Computed values

formula & space group & case & functional & remark & result \\
\hline
saddle point for the gas-phase VOCl$_{3}$ + Si$_{2}$H$_{6}$ → V(SiH$_{3}$O)(SiH$_{3}$)Cl$_{3}$ addition & - & on the singlet potential energy surface & ωB97X-D3(BJ) & - & imag. freq. (abs. value) 308 cm-1; length of the additional V-Si bond between the two reactants 2.70 Å; V-Si Mayer bond order (extra bond between the reactants) 0.34; Hirshfeld group charge Q of the atoms originating from the first reactant -0.23 e \\
β-Ga2O3 & C2/m & Ca on Ga's site next to Li on Ga's site, charge -2, spin 1/2, on the Ga site with 4 O at a mean 1.84 Å and the Ga site with 6 O at a mean 2.00 Å, about C1 symmetry, nucleus: Ga with 6 O at 1.84 to 2.12 Å, 4.14 Å from the atom with the most spin & hybrid DFT (HSE06) & the isotropic part lacks core polarization & principal value of A(⁶⁹Ga) closest to zero -5.56 MHz; gallium-69 hyperfine parameter along the principal axis of second-strongest coupling -6.92 MHz; principal value of A(⁶⁹Ga) with the greatest magnitude -7.44 MHz \\
amorphous indium gallium zinc oxide with an atomic ratio of In:Ga:Zn = 1:3:2 & - & O atom (neighbours Ga at 1.93 Å (which has 3 O), Ga at 1.97 Å (4 O), Zn at 2.10 Å (5 O), In at 2.27 Å (5 O); 2.87 Å from the defect) at an O vacancy (charge 0; the missing O was bonded to 2 Ga and 1 Zn; nearest metals Ga at 1.5 Å, Ga at 1.5 Å, Zn at 2.0 Å, Ga at 2.9 Å and Zn at 3.5 Å) & DFT (r2SCAN) & not checked against measurements; a learned potential made the glass; with the core hole its sign may differ & initial-state O 1s core-level shift (CLS) from the mean O binding energy in the defect-free film 0.56 eV; initial-state contribution to the O 1s binding energy shift, referenced to the same atom with no defect present -0.17 eV \\
amorphous Ga-Zn-O with Ga:Zn = 1:5 & - & O atom (bonded to 4 Zn; 3.14 Å from the defect) at interstitial H (charge +1; as a hydroxyl; nearest metals Zn at 2.3 Å, Zn at 2.4 Å, Zn at 2.4 Å, Ga at 2.6 Å and Zn at 3.1 Å) & DFT (r2SCAN) & such values missed their lab check; a learned potential made the glass; includes a lasting rearrangement of the glass & C_Q(¹⁷O) 1.02 MHz; electric field gradient asymmetry parameter 0.55 \\
surface reaction Si$_{3}$H$_{8}$* → SiH$_{3}$SiH$_{2}$* + SiH$_{3}$* over Si-terminated C54-phase TiSi$_{2}$(111) pre-covered by 4.4 adsorbed CH$_{3}$CH(CH$_{3}$)O per square nanometre & - & in-plane cell area 1.36 nm² & r²SCAN+rVV10//rev-vdW-DF2 & not checked against measurements; the surface itself rearranges; the layer rearranges into a lower form than its reference; an adsorbed state may be short-lived; it may split as it lands; the layer rearranges into a higher form than its reference, and a lower one may exist; the layer has a lower arrangement that the search missed; the search may have missed a lower arrangement of the layer & ΔE$_{rxn}$ (species adsorbed separately) 1.24 eV \\
hydrogenated amorphous silicon, with 10% H (modelled as H12Si108) & - & reaction Si-Si + CH3OH → Si-OCH3 + H-Si of one molecule with one Si-Si bond, at one 2.38 Å bond picked as typical, with the attacked Si bonded to 4 Si, and the leaving Si to 4 Si at angles of 96°, 110° and 131° to the bond & PBE0-D3(BJ) on r²SCAN+rVV10 geometries & a learned potential made the glass & computed zone-centre energy gap of the cell prior to the molecule's arrival 2.23 eV; computed E$_{g}$(Γ) of the cell in the reactant complex 2.24 eV \\
heavily silicon-doped GaSb (F-43m, 1.1×10²¹ dopant atoms/cm³ on 6.25% of the antimony sites) & - & periodic dopant array, charge state q = 0, cell fixed to the undoped r2SCAN+rVV10 lattice, no SOC & LAK on r²SCAN geometries & not checked against measurements & valence band maximum relative to the Fermi level in the undoped crystal with the same hole density and a uniform neutralising background 0.387 eV \\
O-deficient orthorhombic Pca2_1 ZrO$_{2}$ with uncompensated vacancies on 3.12% of the O sites & - & (001) thin film, ε$_{biaxial}$ = +2%, Zr$_{32}$O$_{62}$ supercell, coherent switching via Pbcm with oxygen passing through the cation layers & r²SCAN+rVV10 & this method missed its lab check; real films switch at far lower fields & intrinsic E$_{c}$ from the steepest slope of the path (forward) 11.3 MV/cm; backward-switching intrinsic E$_{c}$, from the steepest gradient of the energy–polarization path 11.2 MV/cm \\
aqueous HO$_{2}$⁻ oxidizing the Si-Si bond of the silicon model cluster SiF$_{3}$-SiF$_{3}$ & - & stepwise oxidation mechanism, 3 additional explicit waters, etchant concentration 1 mol/L & ωB97M-V/SMD//B3LYP-D4 & this method missed its lab check & overall free-energy barrier ΔG‡ (25 °C, largest climb from the reactants or any earlier minimum) 32.4 kJ mol⁻¹; log10 of the Eyring rate constant per bond (s⁻¹) at 25 °C and 1 M etchant 7.1 \\
a Ge dangling bond (backed by two Ge and one O) near the interface of Al2O3 on Ge(001) & - & 0.9 Å into the Ge from interface 1, the upper (001) face of Ge against Al2O3, total charge 0, reaction: Ge• + HCl → Ge-Cl + H & r²SCAN + harmonic transition-state theory & one path at one site in one model; the released atom ends up bonded, not free; only H's modes are counted, with one too many at the saddle; no tunnelling; not checked against measurements & H/D KIE for the forward step at 125 °C 2.0; H/D KIE for the forward step at 400 °C 1.4; KIE (k$_{H}$/k$_{D}$) of the reverse reaction at 125 °C 1.4; KIE (k$_{H}$/k$_{D}$) of the reverse reaction at 400 °C 1.2 \\
clean CoSi$_{2}$(111) (Si-Co-Si trilayer at the surface) after uptake of 16.4 Cl/nm² & - & reaction Cl(g) → Cl(surface), surface area of 1.10 nm² per cell & r²SCAN+rVV10 & not checked against measurements; a rebuilt layer, which a real surface needn't reach; r2SCAN+rVV10's magnetism here may be an artefact & average reaction energy from zero to this coverage -2.98 eV \\
the reaction Al(Me-amd)Cl* → AlCl* + Me-amd* on Al-terminated NiAl(100) & - & Me-amd: N,N'-dimethylacetamidinate & harmonic transition-state theory on r²SCAN+rVV10//rev-vdW-DF2 & the same calculation in rev-vdW-DF2 missed its lab check on barriers; a lower minimum than the products' lies just after the saddle & log10(k$_{rev}$/s⁻¹) at 300 °C, per site at unit coverages 6.1 \\
OH-covered m-HfO$_{2}$(001) with 7.6 nm⁻² bridge-bonded OH, after one-for-one Br-for-OH exchange of 1.9 OH nm⁻² & - & reaction OH(surface) + HBr(g) → Br(surface) + H2O(g), surface area of 1.05 nm² per cell & r²SCAN+rVV10 & not checked against measurements & average reaction energy from zero to this coverage -0.03 eV; interval-averaged reaction energy (coverage from 0.9/nm² to the current coverage) -0.05 eV \\
AlN(0001), with three F for every four top Al atoms & - & C atom (bonded to 3 H and Ga, and to Al of the surface; C-Ga 2.00 Å, C-surface Al 2.13 Å) of intact adsorbed GaMe3, coverage 1.00 per nm² & r²SCAN on r²SCAN+rVV10 geometries & the slab has an unscreened polarization field; at best metastable, as a reacted form is lower; a bond of the surface opens & ground-state partial charge on C from Bader analysis -0.91 e; atoms-in-molecules (AIM) charge on C with the core vacancy present and its charge counted -1.48 e; adsorbate's uptake of Bader electrons in response to core ionisation (overstates the charge transfer) 0.17 \\
amorphous indium gallium zinc oxide with an atomic ratio of In:Ga:Zn = 3:1:1 & - & O atom (bonded to 1 In and 2 Ga at 1.84 to 2.10 Å), undefected host, quenched structure no. 5 & LAK on r²SCAN geometries & such values missed their lab check; a learned potential made the glass & C_Q(¹⁷O) 5.35 MHz \\
amorphous Ga-Zn-O with Ga:Zn = 2:1 & - & Zn atom (bonded to 4 O at 1.92 to 2.01 Å), undefected host, quenched structure no. 8 & LAK on r²SCAN geometries & such values missed their lab check; a learned potential made the glass & C_Q (e²qQ/h) of ⁶⁷Zn 20.7 MHz \\